Ba2CdH6 in Fm-3m, #225; PET-OMAD-S+D3(BJ) (machine-learned potential); ΔEf -0.40 eV atom⁻¹